First-principles data

## SnBa5S6 [C2/m, No. 12]
PET-OMat-S (machine-learned potential) results
remark: without LO-TO splitting
ω_max(Γ): 224 cm-1

## HgMg2Se3 [Cc, No. 9]
MACE-MPA-0 (machine-learned potential) results
remark: without LO-TO splitting
ω_max(Γ): 266 cm-1

## Rh8ZrSb2 [Immm, No. 71]
PBEsol results
remark: without LO-TO splitting
ω_max(Γ): 227 cm-1

## BaCdBiF [P4/nmm]
PBEsol results
remark: without LO-TO splitting
ω_max(Γ): 208 cm-1

## In4ScY3 [P4/mmm, No. 123]
MACE-MPA-0 (machine-learned potential) results
remark: without LO-TO splitting
ω_max(Γ): 161 cm-1

## VTa4Ge3 [I4/mcm, No. 140]
PBEsol results
remark: without LO-TO splitting
ω_max(Γ): 330 cm-1

## Ag2MgSiSSe3 [Cm, No. 8]
SevenNet-0+D3(BJ) (machine-learned potential) results
remark: without LO-TO splitting
ω_max(Γ): 434 cm-1

## RuCo2CuAl4 [I4/mmm]
PET-OMat-S (machine-learned potential) results
remark: without LO-TO splitting
ω_max(Γ): 374 cm-1